Simulation summary

Task: estimate the r2SCAN+rVV10//rev-vdW-DF2 result for Si2H6* on Si-terminated tetragonal MoSi2(112) with I* preadsorbed at 5.6 nm⁻² (slab area 1.24 × 10⁻¹⁴ cm² per cell) (remark: the same calculation in rev-vdW-DF2 missed its lab check on clean surfaces; the surface itself rearranges; the search may have missed a lower arrangement of the layer).
Answer: adsorption energy (negative values indicate binding) -0.37 eV and coverage-induced change in adsorption energy from the clean surface (positive if weaker) 0.01 eV

Q: What does rev-vdW-DF2 give for Al(N(CH3)2)3 adsorbed on Al/Sc-terminated Al3Sc(111) precovered with 7.9 Br per nm² (slab area 2.03 × 10⁻¹⁴ cm² per cell) (remark: this method missed its lab check on clean surfaces)?
A: The adsorption energy (negative values indicate binding) is -0.72 eV.

Task: estimate the r2SCAN+rVV10//rev-vdW-DF2 result for SiHCl3 adsorbed on Si-terminated Mo3Si(110) precovered with 17.7 Mo per nm² (1.35 nm² cell) (remark: the same calculation in rev-vdW-DF2 missed its lab check on clean surfaces; an adsorbed state may be short-lived; it may split as it lands).
Answer: adsorption energy (negative values indicate binding) -1.39 eV and coverage-induced change in adsorption energy from the clean surface (positive if weaker) -0.87 eV

Task: estimate the rev-vdW-DF2 result for CF2 on the bare RuO2(110) surface (undissociated, 0.85 molecules/nm²) (remark: the same calculation in r2SCAN+rVV10 missed its lab check).
Answer: E_ads (negative for stable adsorption) -2.79 eV

Task: estimate the RPBE//rev-vdW-DF2 result for Ru(CH2CHCHCH2)(PhEt) adsorbed on Ru(10-15) precovered with 11.8 H per nm² (1.69 nm² cell, PhEt: ethylbenzene) (remark: the same calculation in rev-vdW-DF2 missed its lab check on clean surfaces; an adsorbate's ring lies on the surface, and has nearly left its metal).
Answer: adsorption energy (negative values indicate binding) 0.04 eV and coverage-induced change in adsorption energy from the clean surface (positive if weaker) 1.80 eV

Task: estimate the rev-vdW-DF2 result for Ni(acac)2 adsorbed on Al/Ni-terminated NiAl(110) precovered with 1.8 CH3CH(CH2)CH3 per nm² (1.64 nm² cell, acac: acetylacetonate) (remark: this method missed its lab check on clean surfaces).
Answer: adsorption energy (negative values indicate binding) -1.94 eV and coverage-induced change in adsorption energy from the clean surface (positive if weaker) -0.17 eV

Task: estimate the optB88-vdW//rev-vdW-DF2 result for NiCp(NO) adsorbed on Al-terminated Ni2Al3(10-11) (remark: the same calculation in rev-vdW-DF2 missed its lab check; some starts fell apart, so it may be short-lived).
Answer: adsorption energy (negative values indicate binding) -3.47 eV and E_f [Ni(s)/CH4(g)/NH3(g)/H2O(g)/H2(g) references] 5.65 eV

Task: estimate the RPBE//rev-vdW-DF2 result for Ir(C2H4)2(acac)/Ir(100) (acac: acetylacetonate) (remark: the same calculation in rev-vdW-DF2 missed its lab check).
Answer: adsorption energy (negative values indicate binding) -0.67 eV and energy of formation from Ir(s), CH4(g), H2O(g) and H2(g) 11.00 eV

Q: What does r2SCAN+rVV10//rev-vdW-DF2 give for AlH3(N(CH3)3) adsorbed on Al-terminated Al3Ti(110) precovered with 10.0 Cl per nm² (slab area 1.4 × 10⁻¹⁴ cm² per cell) (remark: the same calculation in rev-vdW-DF2 missed its lab check on clean surfaces; the surface itself rearranges; an adsorbed state may be short-lived; it may split as it lands; the layer has a lower arrangement that the search missed; may include a further rebuilding of the surface)?
A: The adsorption energy (negative values indicate binding) is -1.45 eV and the coverage-induced change in adsorption energy from the clean surface (positive if weaker) is 0.23 eV.

Task: estimate the rev-vdW-DF2//r2SCAN+rVV10 result for AlN(0001) with three F for every four top Al atoms and adsorbed CF2 (undissociated, 1.00 molecules/nm²) (remark: not checked against measurements; the slab has an unscreened polarization field; at best metastable, as a reacted form is lower in r2SCAN+rVV10; a bond of the surface opens).
Answer: E_ads (negative for stable adsorption) -1.45 eV

Task: estimate the vdW-DF2 result for SiH2Cl2/F-terminated TiN(111), the F filling every site of the would-be next N layer (undissociated, 1.08 molecules/nm²) (remark: not checked against measurements; an idealized termination).
Answer: E_ads (negative for stable adsorption) -0.32 eV

Q: What does HSE06-D3//r2SCAN+rVV10 give for acetylacetone (enol) adsorbed on Ge(111), with one Cl on each top Ge atom (undissociated, 0.80 molecules/nm²) (remark: not checked against measurements)?
A: The E_ads (negative for stable adsorption) is -0.41 eV.